Calculated properties

Q: What does DFT (PBEsol) give for Ag diffusion along the Σ17 (410)[001] symmetric tilt grain boundary in fcc Cu (remark: the same calculation in r2SCAN missed its lab check)?
A: The E_seg relative to the most stable bulk Cu site (negative = bound) is -0.84 eV.

Task: estimate the DFT (PBEsol) result for Si diffusion along the coincidence interface of Cu(111) with N-terminated TiN(111) (matched at 4:3 surface cells, rotated by 30°, TiN strained by -2.4% and -2.4%) (remark: the same calculation in r2SCAN missed its lab check; an idealized interface).
Answer: E_seg relative to the most stable bulk Cu site (negative = bound) -0.36 eV